Computed values

formula	symmetry	functional	result
MoW2MgN6	P1	r2SCAN meta-GGA	largest atomic moment 0.58 μB; magnetisation 0.00 T; lead of parallel spins over the best other order -21 meV per magnetic atom
RhCu2O2F	C2/m	r2SCAN meta-GGA	net moment 0.0 μB per atom